DFT results

When the chalcopyrite zinc tin antimonide (110) surface (6.7 Å thick film) is calculated with HSEsol, the electron affinity is 4.74 eV.
When the β-TaNO (010) surface (5.0 Å thick film) is calculated with PBEsol, the electron affinity is 2.59 eV.
When a sheet of BiSb3Se4Te2 (Pm) (2 layers) is calculated with PBE+D3(BJ), the electron affinity is 4.71 eV.
When the ScInGaN$_{3}$ (11$\bar{2}$0) surface (P3m1, no. 156) (6.3 Å thick film) is calculated with r2SCAN, the electron affinity is 4.46 eV.
When a (001)-oriented slab of scandium nitride (ScN) (thickness ~9 Å, Al replacing the outermost Sc atoms) is calculated with HSEsol, the electron affinity is 4.54 eV.
When the MgCd$_{2}$Zn$_{3}$O$_{6}$ (10$\bar{1}$0) surface (P31m, no. 157) (5.1 Å thick film) is calculated with r2SCAN+D4, the electron affinity is 4.04 eV.
Experimentally, AlN (P63mc) has an electron affinity of 1.9 eV. We ran LDA on the (110) surface plane of aluminum nitride (AlN) (F$\bar{4}$3m, no. 216) (18.6 Å thick film) and found that its electron affinity is 3.06 eV.
We ran LDA on the 3C-silicon carbide (110) surface (F$\bar{4}$3m, no. 216) (H-terminated 12.4 Å slab) and found that its electron affinity is 3.47 eV.
When the Ge$_{2}$Si (100) surface (Pmn2$_{1}$, no. 31) (H-terminated 4.0 Å slab) is calculated with TPSS, the electron affinity is 2.84 eV.
When the ordered Ge$_{0.25}$Si$_{0.75}$ (110) surface (Pmma, no. 51) (H-terminated 6.9 Å slab) is calculated with r2SCAN, the electron affinity is 3.48 eV.
In experiments on GaSb (zinc blende, F-43m), the electron affinity is 4.06 eV. When the wurtzite gallium antimonide (10$\bar{1}$0) surface (P6$_{3}$mc, no. 186) (14.9 Å thick film) is calculated with r2SCAN, the electron affinity is 3.98 eV.
We ran rVV10 on a sheet of CdCl2-type CoCl2 (R-3m) (3 layers) and found that its electron affinity is 6.08 eV.
We ran r2SCAN+rVV10 on the Tl$_{2}$CdSnTe$_{4}$ (100) surface (I$\bar{4}$2m, no. 121) (13.0 Å thick film) and found that its electron affinity is 4.52 eV.
When a sheet of Sb2SeTe2 is calculated with PBEsol (remark: doubtful), the electron affinity is 4.66 eV.
As measured, SiO2 (amorphous) has an electron affinity of 0.9 eV (298 K). We ran r2SCAN+rVV10 on the rutile-type silica (001) surface (6.7 Å thick film) and found that its electron affinity is 3.99 eV.
When an isolated sheet of SbVC$_{2}$ (R3m, no. 160) (2L) is calculated with PBE+D2 (remark: doubtful), the electron affinity is 5.45 eV.
We ran PW91 on a Te atom occupying a S lattice site in a sheet of tungsten disulfide (WS$_{2}$) (1-in-24 replacement) (remark: doubtful) and found that its electron affinity is 3.85 eV.
When the (11-20) surface of La2YLuO6 (P3m1) (5.6 Å film) is calculated with PBEsol, the electron affinity is 1.39 eV.
We ran optB88-vdW on the ordered AlP$_{0.6}$Sb$_{0.4}$ (11$\bar{2}$0) surface (R3m, no. 160) (8.2 Å thick film) and found that its electron affinity is 4.18 eV.
When a sheet of GaS is calculated with PBE, the electron affinity is 3.93 eV.
We ran HSE06@PBE on the CsLuS$_{2}$ (11$\bar{2}$0) surface (R$\bar{3}$m, no. 166) (7.9 Å thick film) and found that its electron affinity is 1.49 eV.
When a Ga atom occupying a W lattice site in a sheet of ordered W$_{0.5}$Mo$_{0.5}$S$_{2}$ (x_Ga = 25%) is calculated with HSE06, the electron affinity is 5.47 eV.
When the In$_{3}$P$_{2}$Sb (100) surface (I$\bar{4}$m2, no. 119) (4.3 Å thick film) is calculated with LDA, the electron affinity is 4.00 eV.
We ran HSE03 on the CuPt-ordered In$_{0.5}$Ga$_{0.5}$As (11$\bar{2}$0) surface (R3m, no. 160) (10.4 Å thick film) and found that its electron affinity is 3.96 eV.